Simulation summary

Mg2ScPd (Cmcm), Zn substituting for Mg, 1 in 12 by r²SCAN -> average DOS within approximately ±0.4 eV of the Fermi level 0.586 states/eV per atom
YIr4B4 (P42/n) by HSE -> average DOS within approximately ±0.4 eV of the Fermi level 0.214 states/eV per atom
Hf₂TiPt₉ (P4/mmm, tetragonal), neutral Pt-site vacancy (site 3 of 4), periodic cell with 24 atoms by r²SCAN -> average DOS within approximately ±0.4 eV of the Fermi level 0.403 states/eV per atom
FeIr₃ (Pm3̄m, cubic), Sn atom occupying a Fe lattice site, substituted fraction x = 1/8 by TM (remark: doubtful) -> average DOS within approximately ±0.4 eV of the Fermi level 1.021 states/eV per atom, total spin magnetic moment of the cell 21.57 Bohr magnetons, largest atomic spin magnetic moment 2.783 Bohr magnetons
GeSi3C3Sn (P1), neutral Sn interstitial, 32-atom cell by GGA-PBEsol -> average DOS within approximately ±0.4 eV of the Fermi level 0.161 states/eV per atom
TaWSi (Pnma, orthorhombic), neutral Ta-on-Si antisite, periodic cell with 24 atoms by HSE -> average DOS within approximately ±0.4 eV of the Fermi level 0.436 states/eV per atom
Ba₃Mg₂Al₇ (R3̄m, rhombohedral), Hg atom occupying an Al lattice site (6-fold site), substituted fraction x = 1/28 by GGA-PBEsol -> average DOS within approximately ±0.4 eV of the Fermi level 0.470 states/eV per atom
La2AsBi (R-3m), S substituting for Bi, 1 in 7 by HSE (remark: doubtful: the average over energy may be far from the value at the Fermi level itself, and can even change the other way) -> average DOS within approximately ±0.4 eV of the Fermi level 0.139 states/eV per atom
Ir₃PtCu₄ (C2/m, monoclinic) by GGA-PBEsol -> average DOS within approximately ±0.4 eV of the Fermi level 1.108 states/eV per atom
PtCoO₂ (R3̄m, rhombohedral), Pb atom occupying a Co lattice site, substituted fraction x = 1/7 by LDA -> average DOS within approximately ±0.4 eV of the Fermi level 0.384 states/eV per atom
HgGeSe (P3m1, trigonal), Ga atom occupying a Hg lattice site, x_Ga = 25% by GGA-PBEsol -> average DOS within approximately ±0.4 eV of the Fermi level 0.299 states/eV per atom
Sr₅Ga₂Al₃Sn (P6̄m2, hexagonal), neutral Al-site vacancy, periodic cell with 33 atoms by GGA-PBEsol -> average DOS within approximately ±0.4 eV of the Fermi level 0.401 states/eV per atom
Co₂AuSi₄ (R3̄m, rhombohedral), Ga atom occupying a Si lattice site (10-fold site), substituted fraction x = 1/16 by LDA -> average DOS within approximately ±0.4 eV of the Fermi level 0.396 states/eV per atom
Y₂Pt₄Ga₃Si (P4̄m2, tetragonal) by HSE -> average DOS within approximately ±0.4 eV of the Fermi level 0.316 states/eV per atom
Ti₂RhPtCu₂Al₂ (P4̄m2, tetragonal), Ag atom occupying a Pt lattice site, substituted fraction x = 1/4 by GGA-PBEsol -> average DOS within approximately ±0.4 eV of the Fermi level 0.535 states/eV per atom
V₃Fe (P4/mmm, tetragonal) by r²SCAN -> average DOS within approximately ±0.4 eV of the Fermi level 0.708 states/eV per atom
LaPtAl (Pnma, orthorhombic), Zn atom occupying a Pt lattice site, substituted fraction x = 1/8 by GGA-PBEsol -> average DOS within approximately ±0.4 eV of the Fermi level 0.626 states/eV per atom
TiMnS4 (P2/m), As substituting for S (next to 1 Mn and 2 Ti), 1 in 24 by BEEF-vdW -> average DOS within approximately ±0.4 eV of the Fermi level 0.349 states/eV per atom, spin polarization near the Fermi level -15.51 %, total spin magnetic moment of the cell 16.54 Bohr magnetons, largest atomic spin magnetic moment 2.811 Bohr magnetons
AgZnGa (P3m1, trigonal) by BEEF-vdW -> average DOS within approximately ±0.4 eV of the Fermi level 0.352 states/eV per atom
Zr₂Al₂Si₂C₅ (R3̄m, rhombohedral), Ga atom occupying an Al lattice site, x_Ga = 25% by GGA-PBEsol -> average DOS within approximately ±0.4 eV of the Fermi level 0.141 states/eV per atom
CaMn7O12 (Im-3) by HSE (remark: not the ground state) -> average DOS within approximately ±0.4 eV of the Fermi level 0.099 states/eV per atom, spin polarization near the Fermi level 100 %, largest atomic spin magnetic moment 3.606 Bohr magnetons
Ni5SnGe (P4/mmm), Si substituting for Ge, 1 in 4 by optB88-vdW (remark: doubtful: the average over energy may be far from the value at the Fermi level itself, and can even change the other way) -> average DOS within approximately ±0.4 eV of the Fermi level 0.457 states/eV per atom
CaYRhPd (F4̄3m, cubic), Ni atom occupying a Pd lattice site, substituted fraction x = 1/8 by GGA-PBEsol -> average DOS within approximately ±0.4 eV of the Fermi level 0.465 states/eV per atom
Pd₂AuGa₂ (P4/mbm, tetragonal), Zn atom occupying an Au lattice site, substituted fraction x = 1/6 by HSE (remark: doubtful) -> average DOS within approximately ±0.4 eV of the Fermi level 0.204 states/eV per atom